Simulation summary

Calculations on a surface O atom (bonded to 2 Si, and to Hf of the adsorbate; 0.5 Å below the adsorbate-free surface's top heavy atom) beside intact adsorbed HfCp2Cl2 on SiO2 (amorphous, dried, strained and exposed Si, free OH: 1.4/nm²) (coverage 0.69 per nm²) with HSE06 ΔSCF on r²SCAN+rVV10 geometries (remark: its lab check passed, but had no case like this; one small patch, and a learned potential made the glass; the surface is metastable, as it has a lower form) yield a core-level O 1s binding energy (from the vacuum level of the adsorbate-free surface, calibrated to one measured line) of 537.40 eV and a core-level O 1s binding-energy shift (relative to the substrate's own line) of -0.76 eV.
With HSE06 ΔSCF on r²SCAN+rVV10 geometries, we obtain for an O atom (in a molecule with no bond to the surface; bonded to C and Ir; one of 6 alike) of intact adsorbed Ir(acac)3 on α-Al2O3 (0001) (hydroxylated, bridging OH: 15.3 nm⁻²) (coverage 0.73 per nm²) (remark: its lab check passed, but had no case like this) a core-level O 1s binding energy (from the vacuum level of the adsorbate-free surface, calibrated to one measured line) of 536.49 eV and a core-level O 1s binding-energy shift (relative to the substrate's own line) of 2.33 eV.
With HSE06 ΔSCF on r²SCAN+rVV10 geometries, we obtain for a surface O atom (bonded to 2 Hf, and to Al of the adsorbate; 0.7 Å below the adsorbate-free surface's top heavy atom) beside the adsorbed product of the step O-AlMe(OiPr)* + H2O → O-Al(OH)(OiPr)* + CH4 (earlier: AlMe2(OiPr) monomer binds at O-H and loses Me as CH4) on hydroxylated (-111) face of monoclinic-phase HfO2 bearing 2.3 terminal and 2.3 bridging OH groups per square nanometer (coverage 0.76 per nm²) (remark: its lab check passed, but had no case like this; the product may have lower forms) a core-level O 1s binding energy (from the vacuum level of the adsorbate-free surface, calibrated to one measured line) of 535.25 eV and a core-level O 1s binding-energy shift (relative to the substrate's own line) of 0.06 eV.